Calculated properties

[GGA-PBEsol] orthorhombic CoAu2In (Pmmm, No. 47): volume = 16.0 Å³ per atom